Simulation summary

reduced-density amorphous InGaZnO4 (ρ = 4.75 g cm⁻³), In atom (bonded to 5 O; 2.62 Å from the defect) at interstitial H (charge +1; as a hydroxyl; nearest metals Ga at 2.4 Å, In at 2.6 Å, Zn at 2.8 Å, Ga at 3.2 Å and Zn at 3.3 Å) by HSE06 on r2SCAN geometries (remark: such values missed their lab check, which had only other elements; a learned potential made the glass) → ¹¹⁵In C_Q 210 MHz